Computed values

1. NaV₃S₂O₁₄H₆ (R3̄m, no. 166): r2SCAN+U distance between the nearest hydrogen and oxygen atoms 0.98 Å, distance between the nearest sulfur and oxygen atoms 1.47 Å, distance between the nearest vanadium and oxygen atoms 1.99 Å, distance between the nearest sodium and oxygen atoms 2.75 Å
2. In₃AuSc₄ (P4/mmm, no. 123): DFT-r2SCAN ε″ (interband, 3 eV) 12, ε″ (interband, 5 eV) 11
3. CuSbTe₂ (Pnma, no. 62): r2SCAN+rVV10 E_hull 22 meV atom⁻¹, cohesive energy 3.07 eV per atom, crystal density 6.40 g/cm^3, formation energy per atom including spin-orbit coupling -0.075 eV per atom
4. ZnAuNiTi (F4̄3m, no. 216): DFT-r2SCAN total DOS at the Fermi energy calculated with SOC 0.75 per eV per atom
5. CaTa4S8 (P63/mmc): DFT-r2SCAN formation enthalpy -1.47 eV per atom
6. Sn₂InAu (Cmcm, no. 63): DFT-r2SCAN Sn 5s electron count per atom (filled states) 1.6, tin 5s band centre (filled states only, Fermi level at zero) -6.84 eV, Sn 5p electron count per atom (filled states) 2.5, tin 5p band centre (filled states only, Fermi level at zero) -3.21 eV
7. ZnYCsCl₆ (P312, no. 149): r2SCAN+rVV10 E_hull 60 meV atom⁻¹, cohesive energy 3.82 eV per atom, crystal density 2.84 g/cm^3
8. NiRaH₆ (R3̄m, no. 166): r2SCAN shifted to the HSE06 gap long-wavelength limit of the optical refractive index n∞ 2.03, clamped-ion dielectric permittivity ε(∞) 4.13, refractive index at a wavelength of 589 nm 2.12, birefringence in the long-wavelength limit 0.011, Δn(589 nm) 0.015, Vd 14
9. ZnK₃RbSb₂ (P6₃/mmc, no. 194): r2SCAN+rVV10 magnitude of the Zn quadrupole coupling constant 43.5 MHz, highest Zn NQR frequency 13.0 MHz, electric field gradient Vzz at Sb 9.81 ×10²¹ V/m², Sb quadrupolar asymmetry parameter ηQ 0.00, magnitude of the Sb quadrupole coupling constant 129 MHz, highest Sb NQR frequency 38.6 MHz
10. Zn₄AuPt (C2/m, no. 12): DFT-r2SCAN spectral width of the hyperbolic regime 0.00 eV, average interband ε₂ between 800 and 2500 nm 30
11. KCaN₃H₆ (P2₁/c, no. 14): r2SCAN shifted to the HSE06 gap long-wavelength limit of the optical refractive index n∞ 1.63, clamped-ion dielectric permittivity ε(∞) 2.66, refractive index at a wavelength of 589 nm 1.66, birefringence in the long-wavelength limit 0.061, Δn(589 nm) 0.080, Vd 31
12. ZnZr₆C₄ (Cmcm, no. 63): DFT-r2SCAN stiffness matrix element C44 93.9 GPa, stiffness matrix element C55 124 GPa, stiffness matrix element C66 140 GPa